Computed values

one N atom replacing one O atom in amorphous Ga-Zn oxide (Ga:Zn atomic ratio 5:1), site: O, original bonds: O–Ga 1.84 Å, O–Ga 1.86 Å, O–Ga 2.01 Å by HSE06 (remark: a learned potential made the glass; not checked against measurements, and a related check on crystals missed; the RPA puts such levels lower in energy; one site in one model; may include the glass's own relaxation; includes a lasting rearrangement of the glass) -> (+1/−1) charge transition level below the CBM 1.58 eV
oxygen interstitial (O_i) in a-InGaZnO₄ quenched at a rate of 270 K/ps, at a site where it rests at charge 0 as a peroxide ion, with O bonded to Ga at 2.05 Å, and O bonded to Zn at 1.98 Å, In at 2.28 Å, In at 2.29 Å by HISS (remark: a learned potential made the glass; not checked against measurements, and a related check on crystals missed; a single hole may be bound too weakly; one site in one model; includes a lasting rearrangement of the glass; a lower form of another sort isn't counted) -> (−1/−2) charge transition level below the CBM 1.86 eV, (−1/−2) charge transition level above the VBM 1.56 eV